Ni6BSn2 in P-62m, No. 189 was studied in MACE-MPA-0 (machine-learned potential), where its mean atomic volume equals 13 A^3/atom.

NbVCN in P-6m2, No. 187 was studied in PBE, where its enthalpy of formation equals -0.7 eV atom⁻¹.